DFT results

formula, symmetry, case, functional, result
Li2SrAsH, Cmcm, "neutral Sr vacancy, 40-atom cell", HSE06 hybrid DFT, computed largest energy gap near the Fermi level 1.849 eV; computed electronic gap between occupied and empty levels 0.000 eV; maximum atom-resolved spin moment 0.000 μ_B
orthorhombic Ti6AuGa5, Immm, -, PET-MAD-S 1.6 (machine-learned potential), frequency of the lowest Γ-point optical mode (negative values denote imaginary frequencies) 96.88 cm-1
monoclinic PbSn2HgTe4, P2/m, "neutral Pb_Hg defect, 32-atom cell, chemical potentials of the pure elements", r2SCAN meta-GGA, formation enthalpy -0.90 eV
trigonal Co2Ga2Sn, P-3m1, -, mBEEF, density of states within about 0.2 eV of the Fermi energy 0.701 states/eV per atom